Simulation summary

the reaction 2 IrF6(g) + 15 AlH(CH3)2(g) → Ir2Al9(s) + 6 Al(CH3)F2(g) + 9 CH3(g) + 15 CH4(g) was studied in CCSD(T) with measured sublimation enthalpies and rev-vdW-DF2's formation energy of the solid, where its reaction enthalpy at 298 K equals -38.52 eV.
Within B2GP-PLYP-D3(BJ)//ωB97X-D3(BJ), the gas-phase ion-pair formation e⁻ + P(OEt) → P⁻ + OEt⁺ (rearranged) + e⁻ (remark: not checked against measurements) is found to have a minimum energy thermochemically required for the reaction at 0 K of 8.91 eV.
Within GGA-PBEsol, diffusion of the Si self-interstitial in bulk CoSi2 (remark: the same calculation in r2SCAN missed its lab check; the defect's lowest form includes an antisite, and might come apart) is found to have an activation energy for migration of 2.78 eV.
A magnesium-on-cobalt substitution in B20 cobalt monosilicide was studied in r²SCAN (remark: not checked against measurements), where its relaxation volume equals 8.6 Å³, its strain derivative of the formation energy under tensile biaxial strain in the (001) plane equals -163 meV/% and its slope of defect formation energy vs. axial tensile strain, uniaxial stress in the [100] direction equals -59 meV/%.